First-principles data

Task: estimate the GGA-PBEsol result for CdLaYAl [F-43m].
Answer: N(E) within ~0.2 eV of EF 0.878 states/eV per atom, mean Fermi velocity ⟨vF⟩ 2.738 10⁵ m/s, polycrystalline shear modulus in the Voigt-Reuss-Hill approximation 30.33 GPa, VRH Young's modulus 77.66 GPa, elastic constant C11 78.67 GPa and elastic constant C12 48.93 GPa

Q: What does MS0 give for Hf2WNi [P4/mmm]?
A: The N(E) within ~0.2 eV of EF is 0.798 states/eV per atom and the mean Fermi velocity ⟨vF⟩ is 4.134 10⁵ m/s.

Q: What does HSE give for Cd4SSe2Te [R3m]?
A: The N(E) within ~0.2 eV of EF is 0.107 states/eV per atom.

Q: What does r2SCAN+D3(BJ)-ATM give for PdCu2 [C2/m] (+2.4% uniaxial strain along [100])?
A: The N(E) within ~0.2 eV of EF is 0.326 states/eV per atom, the total energy per atom referenced to zero strain is 1.987 meV/atom and the uniaxial tensile stress (negative in compression) is 2.286 GPa.

Q: What does r2SCAN+rVV10 give for VNbW2C2 [Pm] (on the lattice of TaNbW2C2)?
A: The N(E) within ~0.2 eV of EF is 0.450 states/eV per atom.

Q: What does TASK give for AgBi2AsS2 [I-4m2] (under 1 GPa)?
A: The N(E) within ~0.2 eV of EF is 0.181 states/eV per atom.

Task: estimate the rSCAN result for Hf2NbSn [P4/mmm].
Answer: N(E) within ~0.2 eV of EF 0.624 states/eV per atom and mean Fermi velocity ⟨vF⟩ 4.192 10⁵ m/s

Task: estimate the r2SCAN+SOC result for MgZrAg [P4/nmm].
Answer: N(E) within ~0.2 eV of EF 0.338 states/eV per atom